compound  space group  case  theory  remark  result
TaRu$_{3}$Si$_{2}$  No. 123  -  OFR2  -  computed band gap 0.00 eV
magnesium bromide  No. 122  on the lattice of MgCl2  PBEsol  without LO-TO splitting  highest-frequency Γ mode without LO–TO splitting 314 cm-1
LuTaSe$_{4}$  No. 13  -3% uniaxial strain along [010]  DD-RSH-CAM  -  computed min. direct gap 1.275 eV
ZrVSn  No. 139  -  PET-OMat-S (machine-learned potential)  without LO-TO splitting  highest-frequency Γ mode without LO–TO splitting 268 cm-1
Lu$_{3}$Ni$_{2}$Au  No. 123  -  HISS  -  average volume per atom 19.3 Å^3/atom
LaYTe2F2  P2/m  -  PET-MAD-S 1.6 (machine-learned potential)  -  bulk modulus 57 GPa
K$_{2}$CdBrCl$_{3}$  No. 8  -  r²SCAN  doubtful  direction-averaged hole mass m$_{h}$ (harmonic mean) 1.535 mₑ
Ag$_{2}$CdVTe$_{4}$  No. 121  -0.5% uniaxial strain along [001]  r²SCAN  -  average volume per atom 31.9 Å^3/atom
MgZn3SSe3  Cm  -  PET-OMat-S (machine-learned potential)  without LO-TO splitting  highest-frequency Γ mode without LO–TO splitting 323 cm-1
Cd$_{5}$SSe$_{4}$  No. 119  -  LDA  -  average volume per atom 26.9 Å^3/atom
Ti$_{2}$MoNi  No. 225  -  r²SCAN  -  DOS near E$_{F}$ (about ±0.2 eV) 0.484 states/eV per atom; average v$_{F}$ 3.518 10⁵ m/s; Drude ħω_p (rms average over x, y and z) 3.543 eV; ⟨ρλ⟩ (orientational average) 15.45 10⁻¹⁶ Ω m²
beta-gallium nitride  -  -3% uniaxial strain along [111]  PBEsol  -  elastic strain energy 12.20 meV/atom; axial stress under uniaxial loading (tensile positive) -10.87 GPa
NaSrZnAs  No. 44  -  r²SCAN  -  lattice constant a 5.220 angstrom; lattice parameter b 5.220 angstrom; c-axis length 7.379 angstrom; mass density 4.144 g cm⁻³; mean NN distance 3.196 angstrom; average distance from As to its 8 nearest neighbors 3.196 angstrom
NaLuRuH$_{6}$  No. 216  -  PBEsol  -  ε$_{s}$ 12.5
Mg$_{2}$HgZnTe$_{4}$  No. 25  -  HSE06  -  enthalpy of formation -0.73 eV/atom
lanthanum lutetium oxide  No. 156  at 3 GPa  PBEsol  -  average volume per atom 14.0 Å^3/atom
AgC2N3  Pnma  +1% biaxial strain in the (001) plane  PBEsol  without LO-TO splitting  highest-frequency Γ mode without LO–TO splitting 2336 cm-1
NaBeSb  No. 187  -  MN12-L  doubtful: the gap is so narrow that the bands may be inverted  direction-averaged hole mass m$_{h}$ (harmonic mean) 0.457 mₑ
RbClF6  R-3m  -  PET-MAD-S 1.6 (machine-learned potential)  -  enthalpy of formation -1.30 eV/atom
Ba$_{2}$CaRuSe$_{6}$  No. 87  -  mBEEF  -  enthalpy of formation -1.24 eV/atom
LiSn2I5  C2  -1% uniaxial strain along [100]  AM05  -  average volume per atom 39.7 Å^3/atom
N2S3O2  C2/c  -  HSE06+D3(BJ)  without LO-TO splitting  highest-frequency Γ mode without LO–TO splitting 1271 cm-1
Ce$_{2}$N$_{2}$Te  No. 164  -  HSE06  without LO-TO splitting  highest-frequency Γ mode without LO–TO splitting 490 cm-1
MgCd$_{3}$Te$_{4}$  No. 160  -  LDA  -  average volume per atom 33.0 Å^3/atom